Calculations on Mo3Sb (Pm-3n) with r²SCAN yield a modulus of rigidity of 103 GPa and an elastic modulus of 270 GPa.